Calculated properties

crystal; case; theory; Ga···Cl separation in the nascent bond [Å]; Mayer bond index for the forming Ga-Cl bond
gas-phase ligand-exchange TS for MoO2Cl2 + Ga(CH3)3 → MoO2(CH3)Cl + Ga(CH3)2Cl; singlet path; ωB97X-D3(BJ); 3.88; 0.00